DD-r2SCANH gives a neutral vacancy on the As sublattice (VAs) in PtNaCsAs2 (#15) (30-atom supercell) a computed largest spacing between adjacent energy levels near the Fermi level of 0.456 eV, a computed HOMO-LUMO energy gap ΔEHL of 0.456 eV, a total spin moment per cell of 1 μB and a largest local spin magnetic moment μ_spin of 0.171 μB.

r2SCAN+D3(BJ) gives Ni5AsSe2 (#69) a cell length a of 5.125 Å, a b-axis length of 5.120 Å, a lattice parameter c of 17.38 Å, a density ρ of 7.665 g/cm³, an average nearest-neighbour interatomic distance of 2.353 Å and an average distance between Se and its 4 nearest neighbours of 2.311 Å.

DFT-PBEsol predicts that GaTlPd4Nb2 (#47) has a density of electronic states g(E) within roughly 0.4 eV on either side of the Fermi level of 0.669 states/eV per atom.

hybrid DFT (HSE06) gives SnPb2S3 (001) (#59) (11.8-Å-thick slab) a computed band-gap energy of 1.47 eV.